| Formula | System | Functional | Remark | Result |
|---|---|---|---|---|
| amorphous InGaZnO4 (cooled at 270 K/ps) | O atom (bonded to 2 In, 1 Ga and 1 Zn at 1.89 to 2.28 Å), defect-free, quenched sample 5 | LAK on r²SCAN geometries | such values missed their lab check; a learned potential made the glass | nuclear quadrupole coupling constant C_Q of ¹⁷O -1.33 MHz |
| F⁻ coordination to aqueous [YF3(H2O)4] forming [YF4(H2O)3]⁻ with loss of H2O | - | LC-ωPBE-D3(BJ)/SMD//B3LYP-D4 with no outer waters | the same calculation in ωB97M-V/SMD missed its lab check; the method's mean absolute error on like measurements is 8.8 log units | log K for binding at 25 °C 10.4 |
| otherwise H-covered Si(001)-2×1, with its top two layers of Ge | reaction Cl* + H* → HCl(g) (recombinative desorption) with one atom from each of two neighbouring top atoms that aren't dimerised (GeH-Cl and GeH-H), A = 2.36 nm² per surface cell | RPBE//r²SCAN+rVV10 | not checked against measurements | reaction energy including product desorption 0.02 eV |
| Si(111):H with a single H on every topmost Si atom | surface Si atom (bonded to 3 Si, and to O of the adsorbate; 0.7 Å below the adsorbate-free surface's top heavy atom; one of 2 alike) beside reacted RuO4 (split into Ru (on Si), 2 × OH (with H from the slab, on Si) and 2 × O (on Si)), θ = 0.87 nm⁻² | PBEsol ΔSCF on r²SCAN+rVV10 geometries | its lab check passed, but had no case like this; other products may be lower | Si 2p3/2 XPS peak position on a binding-energy scale zeroed at the adsorbate-free surface's vacuum level and calibrated with one measured line 104.88 eV; binding energy offset of the silicon 2p3/2 photoemission peak from the substrate's own peak 0.75 eV |
| dissociation step *CH3C(CH3)NC(CH3)(O)O → *CH3C(CH3)N + *CH3C(O)O on the (111) facet of Cu | - | harmonic transition-state theory on RPBE//rev-vdW-DF2 | - | log10 of the rate constant of the forward reaction in s⁻¹ at 200 °C 10.5; log10 of the rate constant of the forward reaction in s⁻¹ at 300 °C 10.9; log10 of the rate constant of the forward reaction in s⁻¹ at 400 °C 11.1; lg(k_rev/s⁻¹) at 300 °C, site-normalised, unit coverages -5.8 |
| substrate-free Hf0.5Zr0.5O2 film with a thickness of 6 cation layers, cut parallel to the (101) plane of the polar Pca21 crystal | polar c axis, alternating Hf/Zr planes, 1 × (F⁻ added to the positive face, O → F on the negative face) per 37 Å² surface cell | r²SCAN+rVV10 | not checked against measurements | surface stress along the 5.04 Å cell edge (tensile positive) -0.24 N/m; surface stress τ transverse to the 5.04 Å unit-cell edge (τ > 0 tensile) 2.84 N/m; magnitude of the surface shear stress along the 5.04 Å cell edge 0.08 N/m |
| amorphous phase of In-Ga-Zn-O with 3:1:2 cation stoichiometry | O atom (bonded to 4 In at 2.10 to 2.27 Å), quenched structure 7, no defects | r²SCAN with semicore states | such values missed their lab check; a learned potential made the glass | nuclear quadrupole coupling constant C_Q of ¹⁷O 2.23 MHz |
| thermal atomic layer deposition of ruthenium on Ru(0001) with (ethylbenzene)(1,3-butadiene)ruthenium (EBBDRu) as the precursor and CH3OH as the co-reactant | doses: 10 Pa for 2 s then 100 Pa for 10 s, with 5 s purges, PhEt: ethylbenzene | a mean-field microkinetic model on r²SCAN+rVV10//rev-vdW-DF2 (worse than guessing on published processes) | this model missed its lab check; the precursor already loosens a ligand as it lands; the model has no sink for the precursor's carbon, so any that stays limits growth; no growth of Ru, with solid C favoured; that may be false, as this functional puts deposition too far uphill | net GPC (Ru, 100 °C) 0.00 atoms/nm²; net GPC (Ru, 200 °C) 0.00 atoms/nm²; net GPC (Ru, 300 °C) 0.00 atoms/nm²; net GPC (Ru, 400 °C) 0.00 atoms/nm² |
| phosphorus at the Σ17 (530) symmetric grain boundary with tilt axis [001] in body-centred cubic molybdenum | interstitial solute, 1.15×10¹⁴ atoms/cm² | r²SCAN + Landauer transport | this method missed its lab check on pure metals' clean boundaries; may not be converged | ΔγGB (specific resistance change from the clean GB) -0.017 fΩ m²; ASR (area-specific resistance) 0.843 fΩ m²; mean electron reflection probability 50.2 %; Landauer conductance per unit area 0.5955 ×10¹⁵ S/m² |
| SiH2(NEt2)2 adsorbed on bare Co(0001) | 0.68 intact molecules per nm² | r²SCAN+rVV10 | at best metastable, as a reacted form is lower in r2SCAN+rVV10 | shortest bond from adsorbate Si to surface Co 2.24 Å; shortest bond from adsorbate N to surface Co 2.21 Å; shortest bond from adsorbate H to surface Co 1.57 Å; largest Δd(Si-H) on adsorption 0.246 Å; largest Δd(Si-N) on adsorption 0.098 Å; largest Δd(C-N) on adsorption 0.031 Å |
| amorphous phase of In-Ga-Zn-O with 2:3:1 cation stoichiometry | O atom (bonded to 1 In, 1 Ga and 1 Zn; 3.52 Å from the defect) at an O vacancy (charge 0; the missing O was bonded to 2 In, 1 Ga and 1 Zn; nearest metals Ga at 1.6 Å, In at 1.7 Å, Zn at 2.1 Å, In at 2.5 Å and In at 3.5 Å) | r2SCAN | such values missed their lab check; a learned potential made the glass | nuclear quadrupole coupling constant C_Q of ¹⁷O 4.97 MHz; electric field gradient asymmetry parameter 0.76 |
| O⁺ fragment ion production via e⁻ + MoO2 → MoO + O⁺ + 2e⁻ in the gas phase | - | r²SCAN-D4//ωB97X-D3(BJ) | not checked against measurements | thermochemical threshold at 0 K 20.24 eV |